DFT results

[PW6B95-D3(BJ)//ωB97X-D3(BJ)] gas-phase oxidative addition Rh(C2H4)Cp + Si2H6 → Rh(C2H4)(SiH3)2Cp (remark: the same calculation in ωB97M-V missed its lab check on transition metals' reaction enthalpies): heat of reaction ΔH at 298 K = -215.6 kJ/mol
[transition-state theory on optB88-vdW//r2SCAN+rVV10] clean W(110) surface, reaction MoO2(acac)2 → C10H13MoO6* + H* (by C-H scission; MoO2(acac)2 = bis(acetylacetonato)dioxomolybdenum), 1.48 nm² supercell, gas pressure 10 Pa (remark: r2SCAN+rVV10 missed its lab check on sticking probabilities; other bonds change too; the adsorbed molecule has a nearly broken bond): lg(r_net / s⁻¹) per site, competing pathways excluded, T = 150 °C = 4.2, lg(r_net / s⁻¹) per site, competing pathways excluded, T = 250 °C = 4.1, lg(r_net / s⁻¹) per site, competing pathways excluded, T = 350 °C = 4.1, lg(r_net / s⁻¹) per site, competing pathways excluded, T = 450 °C = 4.0
[transition-state theory on RPBE] a single B adatom on Co(0001) (remark: the same calculation in r2SCAN+rVV10 missed its lab check on barriers): single-path hopping rate in the most favourable direction at 25 °C = 5.1e+10 s⁻¹, single-path hopping rate in the most favourable direction at 100 °C = 1.4e+11 s⁻¹
[rev-vdW-DF2] AlFI2 on the mixed aluminum/nickel-terminated NiAl (110) surface (remark: this method missed its lab check on binding energies; a bond is so stretched that an adsorbate may be little more than its pieces; some starts fell apart, so it may be short-lived): adsorption Gibbs free energy ΔG_ads(T, p) at T = 200 °C and p = 10 Pa, harmonic approximation = -0.80 eV, adsorption Gibbs free energy ΔG_ads(T, p) at T = 300 °C and p = 10 Pa, harmonic approximation = -0.53 eV, adsorption Gibbs free energy ΔG_ads(T, p) at T = 400 °C and p = 10 Pa, harmonic approximation = -0.26 eV
[HSE06 on r2SCAN geometries] amorphous In-Ga-Zn oxide (In:Ga:Zn = 2:1:2), Zn atom (bonded to 4 O; 3.49 Å from the defect) at an O vacancy (charge +2; the missing O was bonded to 1 Ga and 3 Zn; nearest metals Ga at 2.1 Å, Zn at 2.2 Å, Zn at 2.3 Å, Zn at 2.7 Å and Zn at 3.2 Å) (remark: such values missed their lab check; a learned potential made the glass; includes a lasting rearrangement of the glass): ⁶⁷Zn quadrupole coupling constant (C_Q) = -18.2 MHz
[DFT-HSE06] O2 occupying one Se site in an unsupported 1T-phase ZrSe2 monolayer (remark: depends on the cell's size; the same atoms are lower as another defect; one charge is never the lowest in HSE06 (negative U); such values missed their lab check): acceptor level (0/−1) above E_v = 1.01 eV, acceptor level (0/−1) below E_c = 0.20 eV, (0/-1) charge transition level relative to the vacuum level = -5.17 eV
[r2SCAN-D4//ωB97X-D3(BJ)] gas-phase dissociative electron attachment e⁻ + PhOMe → C7H7O⁻ (SMILES [CH2]Oc1ccccc1) + H, parent molecule: anisole (remark: not checked against measurements): 0 K thermochemical threshold energy = 3.48 eV
[r2SCAN on r2SCAN+rVV10 geometries] a free-standing (-101) film of 8 cation layers cut from monoclinic (P21/c) HfO2, at +1.5% biaxial strain, bare (remark: not checked against measurements): E_surf (mean of both faces, relative to the equally strained crystal) = 1.55 J/m2, energy with respect to strain-free monoclinic bulk (P21/c) = 449.1 meV per cation, relative energy of the identically strained bulk counterpart (unstrained monoclinic P21/c bulk taken as zero) = 15.6 meV per cation, absolute difference in E_vac between the top and bottom surfaces = 0.00 eV
[a collision-limit estimate on CCSD(T)//PBE0-D3(BJ) with Lindemann falloff] gas-phase reaction cyclo[C(CH2CH3)(SiI3)CHCHCHCH] → cyclo[C(CH2CH3)(SiI2)CHCHCHCH] + I (remark: not checked against measurements): log10 of the upper limit to the rate constant in s⁻¹ at 300 °C in 100 Pa of N2 = -9.3
[r2SCAN+rVV10//rev-vdW-DF2] RhH(CO)4 adsorbed on Rh(111) (remark: the same calculation in rev-vdW-DF2 missed its lab check on binding energies; a bond is so stretched that an adsorbate may be little more than its pieces; some starts fell apart, so it may be short-lived; the slab's lower magnetic state isn't used): adsorption Gibbs free energy ΔG_ads(T, p) at T = 200 °C and p = 10 Pa, harmonic approximation = -3.01 eV, adsorption Gibbs free energy ΔG_ads(T, p) at T = 300 °C and p = 10 Pa, harmonic approximation = -2.71 eV, adsorption Gibbs free energy ΔG_ads(T, p) at T = 400 °C and p = 10 Pa, harmonic approximation = -2.42 eV
[LAK on r2SCAN geometries] InGaZnO4 in the amorphous state, O atom (bonded to 1 Ga and 2 Zn; 3.04 Å from the defect) at an O vacancy (charge +2; the missing O was bonded to 1 In and 3 Zn; nearest metals Zn at 2.2 Å, In at 2.2 Å, Zn at 2.4 Å, Zn at 2.5 Å and Zn at 3.3 Å) (remark: such values missed their lab check; a learned potential made the glass): NQCC C_Q for ¹⁷O = 4.47 MHz
[transition-state theory on optB88-vdW//r2SCAN+rVV10] clean Cu(111) surface, reaction HfCp(NMe2)3 → C11H22HfN3* + H* (by C-H scission; HfCp(NMe2)3 = (cyclopentadienyl)tris(dimethylamido)hafnium) at a full inhibitor layer of acetic acid (bound by AcOH → C2H3O2* + ½ H2; 6.7 per nm²), 1.48 nm² supercell, gas pressure 10 Pa (remark: not checked against measurements; the inhibitors move aside, over an unknown barrier; with estimated vibrations): Arrhenius activation energy of the reaction from the adsorbed state at 250 °C = 2.22 eV, decadic logarithm of the rate coefficient in s⁻¹ for reaction out of the adsorbed state at 250 °C = -8.6, log10 of the reaction probability per impingement at T = 250 °C = -21.4
[DFT-HSE06] BeZrSi in P63/mmc, at the r2SCAN equilibrium geometry: average carrier speed at the Fermi level = 6.61 ×10⁵ m/s
[PBE0-D3(BJ)//ωB97X-D3(BJ)] the reactant complex of the gas-phase reaction Si(CH3)3(NHSi(CH3)3) + Si(NH2)4 → Si(CH3)3(NHSi(NH2)3) + Si(CH3)3(NH2), singlet; second reactant: a molecular model of an amino group; surface modeled: silicon nitride (remark: not checked against measurements): H − H(separated reactants) at 298 K = -30.8 kJ/mol
[rev-vdW-DF2 with HSE06 band edges] hafnon (hafnium orthosilicate), Mo_i center, atoms exchanged with reservoirs of the pure elements (remark: a lower state may be missing; not checked against measurements): ΔH_f (E_F = E_VBM + E_g/2) = 6.28 eV, lowest-formation-energy charge state at midgap = 2 e
[RPBE on rescaled r2SCAN geometries] Al3Ni2 in P-3m1, diffusion of interstitial C (remark: not checked against measurements): migration energy E_m within the (001) plane excluding ZPE = 0.46 eV, migration energy E_m within the (001) plane including r2SCAN ZPE = 0.42 eV